- CmAs, (001) film, about 12 Å thick: DFT-r2SCAN total magnetic moment per atom 3.50 μB per atom
- LiCrSe2, (11-20) film, approximately 7 Å thick, {110} in cubic notation, with potassium replacing the outermost lithium: HSEsol total magnetic moment per atom 0.75 μB per atom
- Co5Pt4 (#139): DFT-PBEsol total magnetic moment per atom 1.16 μB per atom
- CrCo3 (Pm-3m): vdW-DF2 total magnetic moment per atom 0.00 μB per atom
- VTaO4 (#14): DFT-r2SCAN total magnetic moment per atom 0.33 μB per atom
- Fe4AsPO11 (#1): DFT-PBEsol (remark: not the ground state) total magnetic moment per atom 1.06 μB per atom
- CoNi2Cu2 (#5): SOGGA total magnetic moment per atom 0.51 μB per atom
- (110)-oriented VCr2Mn surface (#216), film thickness 4.0 Å: DFT-PBEsol (remark: doubtful) total magnetic moment per atom 0.20 μB per atom